Calculated properties

a-InGaZnO4 (low density, 5.24 g/cc), O atom (bonded to 1 In and 3 Zn; 3.10 Å from the defect) at an O vacancy holding one H (charge -1; as H on metal; the missing O was bonded to 1 Ga and 2 Zn; nearest metals Zn at 1.6 Å, Ga at 1.7 Å, Zn at 2.1 Å, Zn at 2.8 Å and Zn at 3.7 Å); LAK on r2SCAN geometries (remark: such values missed their lab check; a learned potential made the glass; it may ionize in a larger cell; metals trap two of the electrons, and in HSE06 such forms are almost never as stable as charge +1); C_Q(¹⁷O) 1.50 MHz
amorphous In-Ga-O with In:Ga = 1:1, O atom (bonded to 1 In and 2 Ga; to 1 In and 3 Ga without the defect; 3.25 Å from the defect) at interstitial H (charge +1; as a hydroxyl; nearest metals Ga at 2.4 Å, In at 2.7 Å, Ga at 2.8 Å, In at 2.9 Å and In at 3.1 Å); DFT (r2SCAN) (remark: such values missed their lab check; a learned potential made the glass; includes a lasting rearrangement of the glass); C_Q(¹⁷O) 3.81 MHz; EFG asymmetry parameter η 0.49
amorphous 2:1:2 indium-gallium-zinc oxide, O atom (bonded to 2 In and 1 Ga; 2.72 Å from the defect) at interstitial H (charge -1; as H on metal; nearest metals In at 1.9 Å, In at 2.0 Å, Zn at 3.1 Å, Zn at 3.2 Å and In at 3.3 Å); LAK on r2SCAN geometries (remark: such values missed their lab check; a learned potential made the glass; the structure isn't a minimum in HSE06; usually not the lowest form at this charge); C_Q(¹⁷O) 5.48 MHz
amorphous 4:2:3 indium-gallium-zinc oxide, O atom (bonded to 1 In, 1 Ga and 2 Zn; 3.78 Å from the defect) at an O vacancy holding two H (charge +2; as one H on metal and a hydroxyl; the missing O was bonded to 3 In and 1 Zn; nearest metals In at 2.0 Å, Zn at 2.1 Å, In at 2.3 Å, In at 2.7 Å and Ga at 3.1 Å); HSE06 on r2SCAN geometries (remark: such values missed their lab check; a learned potential made the glass); C_Q(¹⁷O) 1.76 MHz
amorphous 3:1:2 indium-gallium-zinc oxide, O atom (bonded to 4 In at 2.08 to 2.27 Å), defect-free quenched configuration #7; DFT (r2SCAN) (remark: such values missed their lab check; a learned potential made the glass); C_Q(¹⁷O) 4.45 MHz; EFG asymmetry parameter η 0.32
amorphous 1:3:2 indium-gallium-zinc oxide, O atom (bonded to 2 In, 1 Ga and 1 Zn; 3.80 Å from the defect) at an O vacancy (charge 0; the missing O was bonded to 1 In, 1 Ga and 1 Zn; nearest metals Zn at 1.5 Å, Ga at 1.6 Å, In at 2.5 Å, Ga at 3.1 Å and Ga at 3.1 Å); LAK on r2SCAN geometries (remark: such values missed their lab check; a learned potential made the glass; the sign means little, as η is near 1); C_Q(¹⁷O) -2.75 MHz
In2O3 with an amorphous structure, O atom (bonded to 4 In; 3.09 Å from the defect) at an O vacancy holding one H (charge +1; as H on metal; the missing O was bonded to 4 In; nearest metals In at 1.9 Å, In at 2.2 Å, In at 2.3 Å, In at 2.5 Å and In at 3.7 Å); HSE06 on r2SCAN geometries (remark: such values missed their lab check; a learned potential made the glass); C_Q(¹⁷O) -2.46 MHz